Calculated properties

a-Al<sub>2</sub>Zr<sub>2</sub>O<sub>7</sub>/1L-MoTe<sub>2</sub> by r²SCAN (remark: a learned potential made the glass; this method failed its lab check) -> insulator mass density ρ 4.207 g/cm3, ε<sub>∞</sub> of the gate dielectric 3.596
Cmcm Sr3Sn2O7(100) on R3m BaTiO3(11-20) by r2SCAN+rVV10 with HSE06 band edges -> valence-band offset (film minus the substrate) 0.91 eV, conduction-band offset (film minus the substrate) 1.38 eV
tetragonal Ta<sub>2</sub>Si(101) deposited on tetragonal LiOH(001) by r2SCAN+rVV10 (remark: this method failed a lab check: work of separation) -> work per unit area to separate the interface into two free surfaces 0.64 J m-2
cubic Lu<sub>2</sub>O<sub>3</sub>(110) deposited on cubic Cu<sub>3</sub>TaSe<sub>4</sub>(110) by r2SCAN+rVV10 -> work per unit area to separate the interface into two free surfaces 0.92 J m-2, closest atomic contact across the interface 1.85 Å, interface dipole potential -1.07 eV
film of Ta<sub>5</sub>B<sub>6</sub> on O-terminated diamond(001) by r2SCAN with HSE06 band edges (remark: this method failed its lab check) -> Schottky barrier Φ<sub>n</sub> 4.01 eV, Schottky barrier Φ<sub>p</sub> 1.29 eV
hexagonal C(0001)/hexagonal WS<sub>2</sub>(0001) interface by r2SCAN+rVV10 with HSE06 band edges (remark: this method failed a lab check: a barrier's change between two metals on one substrate) -> Schottky barrier Φ<sub>n</sub> 0.39 eV, Schottky barrier Φ<sub>p</sub> 1.11 eV
film of LaPt<sub>2</sub> on AlGaAs<sub>2</sub>(110) by r²SCAN -> interface energy 0.33 J m-2
L12 Ni<sub>3</sub>Si(111) deposited on monoclinic Ta<sub>2</sub>O<sub>5</sub>(100) by r2SCAN+rVV10 -> closest atomic contact across the interface 1.77 Å, interface dipole potential 0.35 eV
ZrIr2 on GaN(000-1) by r2SCAN with HSE06 band edges (remark: this method failed its lab check) -> Schottky barrier Φ<sub>n</sub> 0.99 eV, Schottky barrier Φ<sub>p</sub> 2.16 eV
amorphous SiO<sub>2</sub>/predominantly crystalline HfO<sub>2</sub> with an oxide layer of 75% aluminum and 25% lithium by r²SCAN (remark: a learned potential made the glass) -> ΔVt -0.305 V, increase in total thickness (Δd) 1.710 Å, per-cation energy referenced to the corresponding crystalline oxide 0.086 eV
P21/m Zn3Mo2O9(10-2) on C2/c ZnSiO3(110) by r2SCAN+rVV10 with HSE06 band edges -> valence-band offset (film minus the substrate) 0.73 eV, conduction-band offset (film minus the substrate) -0.42 eV
orthorhombic PbO(100) with an antifluorite Li<sub>2</sub>O(111) overlayer by r2SCAN+rVV10 with HSE06 band edges -> valence-band offset (film minus the substrate) 0.38 eV, conduction-band offset (film minus the substrate) 4.15 eV
trigonal Si<sub>3</sub>N<sub>4</sub>(10-10) with an orthorhombic MoO<sub>3</sub>(100) overlayer by r2SCAN+rVV10 with HSE06 band edges -> valence-band offset (film minus the substrate) -1.96 eV, conduction-band offset (film minus the substrate) -4.90 eV
MgS<sub>0.25</sub>Se<sub>0.75</sub>/Hg<sub>0.1875</sub>Cd<sub>0.8125</sub>S heterojunction (substrate: InP(001)) by HSE06 + spin-orbit coupling -> conduction-band offset (second layer minus the first layer) -1.477 eV, valence-band offset (first layer minus the second layer) -0.419 eV, theoretical band gap E<sub>g</sub> of the first layer 3.623 eV, theoretical band gap E<sub>g</sub> of the second layer 1.727 eV
crystalline Cu on amorphous Al2O3 with 2 O/nm² between them by r²SCAN (remark: a learned potential made the glass; this method failed its lab check) -> WF_eff 5.017 eV
Pnma YF3(010) on I4/mmm WSi2(101) by r2SCAN+rVV10 (remark: this method missed its lab check) -> out-of-plane optical permittivity ε<sub>∞</sub>,⊥ of the film 2.59
crystalline OsW/a-ZrO<sub>2</sub> gate stack, interfacial oxygen 4.5 nm⁻² by r²SCAN (remark: a learned potential made the glass) -> work function Φ of the detached electrode 5.501 eV, unrelaxed interfacial separation energy per unit area 2.865 J m-2
γ′-Cu<sub>3</sub>Al(100)/tetragonal ScVO<sub>4</sub>(101) interface by r2SCAN+rVV10 with HSE06 band edges (remark: this method failed a lab check: a barrier's change between two metals on one substrate) -> Schottky barrier Φ<sub>n</sub> 0.47 eV, Schottky barrier Φ<sub>p</sub> 3.66 eV
fluorite CaF<sub>2</sub>(111) with a tetragonal YPO<sub>4</sub>(100) overlayer by r2SCAN+rVV10 with HSE06 band edges -> valence-band offset (film minus the substrate) 1.26 eV, conduction-band offset (film minus the substrate) -0.36 eV
Zn(0001) on ThO2(111) (fluorite structure) by r2SCAN+rVV10 (remark: this method failed a lab check: a work of adhesion's change between two substrates) -> reversible work per unit area to separate the interface into two free surfaces 0.72 J m-2, W<sub>adh</sub> (upper limit 2 × metal surface energy) 0.72 J m-2, Young–Dupré contact angle 76 °
orthorhombic Zn<sub>2</sub>SnO<sub>4</sub>(001) [spinel (100)] with an orthorhombic V<sub>2</sub>MoO<sub>8</sub>(010) overlayer by r2SCAN+rVV10 with HSE06 band edges -> valence-band offset (film minus the substrate) -0.48 eV, conduction-band offset (film minus the substrate) -1.34 eV
film of Ir<sub>2</sub>Si on Si(111), with Sc segregation by r2SCAN with HSE06 band edges (remark: this method failed its lab check) -> Schottky barrier Φ<sub>n</sub> 0.76 eV, Schottky barrier Φ<sub>p</sub> 0.36 eV
P63mc GaN(11-20) on Pbca HfO2(011) by r2SCAN+rVV10 -> work per unit area to separate the interface into two free surfaces 1.60 J m-2, closest atomic contact across the interface 1.88 Å, interface dipole potential 0.62 eV
a-Ta<sub>0.7</sub>Mg<sub>0.3</sub>O<sub>2.05</sub>/GaN by r2SCAN with hybrid band edges (remark: a learned potential made the glass) -> hole barrier height 1.26 eV
cubic CdSe(110) deposited on orthorhombic BaCl<sub>2</sub>(100) by r2SCAN+rVV10 -> work per unit area to separate the interface into two free surfaces 0.44 J m-2, closest atomic contact across the interface 2.61 Å, interface dipole potential 0.50 eV
film of NbB on 6H-SiC(0001) by r2SCAN with HSE06 band edges (remark: this method failed its lab check) -> Schottky barrier Φ<sub>n</sub> 1.15 eV, Schottky barrier Φ<sub>p</sub> 1.76 eV
InP/Al<sub>0.875</sub>Ga<sub>0.125</sub>As<sub>0.6875</sub>Sb<sub>0.3125</sub> heterojunction (substrate: InP(001)) by HSE06 + spin-orbit coupling -> conduction-band offset (second layer minus the first layer) 0.554 eV, valence-band offset (first layer minus the second layer) -0.417 eV, theoretical band gap E<sub>g</sub> of the first layer 1.384 eV, theoretical band gap E<sub>g</sub> of the second layer 1.521 eV
film of ScCu<sub>2</sub>Ga on InP(001) by r2SCAN with HSE06 band edges (remark: this method failed its lab check) -> Schottky barrier Φ<sub>n</sub> 0.08 eV, Schottky barrier Φ<sub>p</sub> 1.26 eV
Cl as an interstitial at the interface of C49-TiSi2(010) on Si0.5Ge0.5(001), 0.81×10¹⁴ per cm² by r²SCAN (remark: an idealized interface; this method failed its lab check) -> E(solute at interface) − E(solute in bulk Si<sub>0.5</sub>Ge<sub>0.5</sub>) -2.96 eV, E<sub>seg</sub> (bulk C49-TiSi<sub>2</sub> → interface) -6.97 eV
Ag(111) on SrHfO3(001) (orthorhombic perovskite structure) by r2SCAN+rVV10 with HSE06 band edges -> Schottky barrier Φ<sub>n</sub> 2.22 eV
hexagonal Co(0001) deposited on hexagonal CuS(0001) by r2SCAN+rVV10 -> work per unit area to separate the interface into two free surfaces 3.13 J m-2, closest atomic contact across the interface 2.11 Å, contact potential across the interface 1.34 eV
WTe2 on HfSe2 by HSE06 with r2SCAN's spin-orbit shift (remark: unreliable, as it has next to no gap) -> theoretical band gap E<sub>g</sub> of the bottom layer 1.132 eV, theoretical band gap E<sub>g</sub> of the top layer 1.139 eV